First-principles data

At the HSE06+BSE level, Zn2LuSbO6 [C2/m] shows a reflectance (589 nm) of 12.73 % and a refractive index at 589 nm of 2.110.

At the BEEF-vdW level, Pb3Zn2S2Te3 [Imm2] (on the lattice of Cd3Zn2S2Te3) shows a calculated Eg of 0.30 eV.

At the MACE-MPA-0 (machine-learned potential) level, K3Tl2Br5 [I4/mmm] shows a lowest optical-branch frequency at the BZ center (negative for an imaginary mode) of 12.67 1/cm.

According to DFT (PBEsol), MnSn [C2/m] has a bulk modulus of 106 GPa.

According to DD-RSH-CAM, 2H-tungsten disulfide (strained +2.4% in shear between [11-20] and [1-100]) has a calculated Eg of 1.70 eV. Experiment gives unstrained WS2 (P63/mmc) a band gap of 1.35 eV (indirect).

At the HSE06@PBE level, magnesium indium sulfide [P6_3mc] (+1% [1-100] uniaxial strain) shows a calculated smallest valence-to-conduction band gap at the same k-point of 1.533 eV.

According to DFT (PBEsol), Ir3Ru2 [I4/mmm] has a near-Fermi-level density of states (DOS, window half-width ≈ 0.2 eV) of 0.844 states/eV per atom.

At the GLLB-SC level, FeSi2 [Cmce] (+3% biaxial strain in the (100) plane, other dimensions held) shows a calculated smallest valence-to-conduction band gap at the same k-point of 1.121 eV. In the lab, unstrained FeSi2 (Cmce) shows a smallest direct gap of 0.83 eV.